DFT results

r2SCAN gives L10 PdCd (101) an electron work function of 4.47 eV.
r2SCAN gives ScTiB4 (11-24) in P6/mmm, #191 an electron work function of 3.94 eV.
r2SCAN gives the (111) surface of Ti2WGa in Fm-3m an electron work function of 3.98 eV.
r2SCAN predicts that the (001) surface of Hf2Ga in I4/mcm has an electron work function of 4.60 eV.
r2SCAN predicts that Dy2Ir2Sn (101) in C2/c, #15 has an electron work function of 3.76 eV.
r2SCAN gives Sc3AlB (110) in Pm-3m, #221 an electron work function of 2.86 eV.
r2SCAN gives ScSnO2 (0001) in R-3m, #166 an electron work function of 2.98 eV.
r2SCAN predicts that Nd3IrSi2 (101) in Pnma, #62 has an electron work function of 2.58 eV.
r2SCAN predicts that Y2FeCo2 (013) in Immm, #71 has an electron work function of 3.46 eV.
PBEsol predicts that Ta4N5 (100) in I4/m, #87 has an electron work function of 3.83 eV.
r²SCAN+rVV10 gives B1 LaSb (100) an electron work function of 3.91 eV.
r2SCAN gives Zr2Se (010) in Pnnm, #58 an electron work function of 3.55 eV.
r²SCAN+rVV10 gives Li9SrPd3 (11-2) in C2/m, #12 an electron work function of 2.76 eV.
PBEsol gives the (11-20) surface of La3Ir2 in R-3 an electron work function of 2.62 eV.
r2SCAN predicts that Gd2Pd2Cd (100) in P4/mbm, #127 has an electron work function of 3.65 eV.
r2SCAN gives Li3YPt2 (100) in C2/m, #12 an electron work function of 3.26 eV.